Li₂NiMnTi₂O₈ (#12) | r2SCAN+U | maximum on-site magnetic moment 2.63 μ_B | magnetization 0.00 T | E(lowest non-FM order) − E(FM) -22 meV per magnetic atom
VZn (#123) | DFT-r2SCAN | maximum on-site magnetic moment 2.04 μ_B | magnetization 0.00 T | absolute DOS spin polarization at EF 0.0 % | E(lowest non-FM order) − E(FM) -279.8 meV per magnetic atom
Rb2CrMoCl6 (C2/c) | r2SCAN+U+rVV10 | maximum on-site magnetic moment 3.41 μ_B | magnetization 0.00 T | E(lowest non-FM order) − E(FM) -45 meV per magnetic atom
AlCrF₆ (#225) | DFT-PBE | maximum on-site magnetic moment 2.36 μ_B | magnetization 0.00 T | E(lowest non-FM order) − E(FM) -2 meV per magnetic atom